LAK on r2SCAN geometries run on amorphous InGaZnO4 of low density (5.53 g/cm³), O atom (bonded to 2 Ga and 1 Zn; 3.33 Å from the defect) at interstitial H (charge -1; as a hydroxyl; nearest metals Zn at 2.6 Å, In at 2.8 Å, Ga at 2.9 Å, Ga at 2.9 Å and In at 3.1 Å) (remark: such values missed their lab check; a learned potential made the glass; it may ionize in a larger cell; metals trap two of the electrons, and in HSE06 such forms are almost never as stable as charge +1) finished: ¹⁷O NMR quadrupolar coupling parameter C_Q = 4.47 MHz